{"compound": "1T-HfSe2", "space_group": "P-3m1", "system": "Pt substituting for Hf, 1 in 9", "method": "r²SCAN+rVV10", "lattice constant a [Å]": 3.729, "cell parameter along the c axis [Å]": 6.231, "average of the 6 shortest interatomic distances from the doping site [Å]": 2.561, "per-atom volume change ΔV/V0 [%]": -0.883}
{"compound": "AlRu4Sc2Mg", "space_group": "P4/mmm", "system": "neutral scandium antisite on the magnesium site, 32-atom cell, μi = μi(pure element)", "method": "r2SCAN meta-GGA", "E_form [eV]": -1.7}
{"compound": "SnPtCa", "space_group": "P31m", "system": "neutral platinum vacancy (next to 6 Ca and 3 Sn), periodic cell with 27 atoms", "method": "GAM", "electronic density of states near the Fermi level (within about 0.4 eV) [states/eV per atom]": 0.495}
{"compound": "Al3InN4", "space_group": "R3m", "system": "(11-20) surface plane, film thickness 6.4 Å", "method": "MVS", "ionization energy [eV]": 5.5}
{"compound": "tistarite (titanium(III) oxide)", "method": "PBEsol+DMFT", "largest screened d-shell local moment in the paramagnetic phase [Bohr magnetons]": 0.162, "largest equal-time local magnetic moment of any d shell [Bohr magnetons]": 1.330}
{"compound": "Al3Ga5P8", "space_group": "Pmm2", "method": "HISS", "calculated widest band gap in the vicinity of the Fermi level [eV]": 2.457, "calculated E_LUMO − E_HOMO [eV]": 2.457}
{"compound": "chalcopyrite magnesium silicon phosphide", "system": "beryllium substituting for magnesium, on 1 of 10 sublattice sites", "method": "r²SCAN+D3(BJ)-ATM", "substitution energy [eV]": 1.0}
{"compound": "FeTi6Ge2", "space_group": "P-62m", "system": "neutral titanium vacancy (13-fold site), 27-atom cell, μi = μi(pure element)", "method": "DFT (PBEsol)", "E_form [eV]": 2.9}
{"compound": "Mo5W2Nb5", "space_group": "C2/m", "system": "neutral molybdenum vacancy (next to 2 Mo and 6 Nb), periodic cell with 36 atoms", "method": "optB88-vdW", "electronic density of states near the Fermi level (within about 0.4 eV) [states/eV per atom]": 0.708}
{"compound": "stannite-type HgCu2SiTe4", "method": "GW (G₀W₀@r²SCAN)", "calculated widest band gap in the vicinity of the Fermi level [eV]": 0.401, "calculated E_LUMO − E_HOMO [eV]": 0.401}
{"compound": "Ga2InAsSb2", "space_group": "Imm2", "system": "(010) surface plane, film thickness 12.9 Å", "method": "r²SCAN+D4", "electron affinity (EA) [eV]": 4.0}
{"compound": "SnIn2Ag12", "space_group": "I4/m", "method": "PET-OMat-S (machine-learned potential)", "B0 [GPa]": 81}
{"compound": "PtTe2", "space_group": "P-3m1", "system": "Sn substituting for Te, 1 in 18", "method": "DFT (PBEsol)", "substitution energy [eV]": -0.2}
{"compound": "SnPd6Ba2P", "space_group": "R-3m", "system": "neutral palladium vacancy, periodic cell with 30 atoms", "method": "HSE06 hybrid DFT", "remark": "doubtful: the average over energy may be far from the value at the Fermi level itself, and can even change the other way", "electronic density of states near the Fermi level (within about 0.4 eV) [states/eV per atom]": 0.320}
{"compound": "L12 TaCo3", "space_group": "Pm-3m", "method": "PBEsol+DMFT", "largest screened d-shell local moment in the paramagnetic phase [Bohr magnetons]": 0.205, "largest equal-time local magnetic moment of any d shell [Bohr magnetons]": 1.436, "quasiparticle mass renormalisation": 1.477}
{"compound": "uranium dibismuthide (UBi2)", "space_group": "P4/nmm", "system": "magnesium substituting for bismuth (5-fold site), 6.25% Mg doping", "method": "HSE06 hybrid DFT", "remark": "not the ground state", "electronic density of states near the Fermi level (within about 0.4 eV) [states/eV per atom]": 0.468, "DOS spin polarization near EF [%]": 22.11, "total spin magnetic moment of the cell [Bohr magnetons]": 19.89, "largest single-site spin moment (m_max) [Bohr magnetons]": 2.602}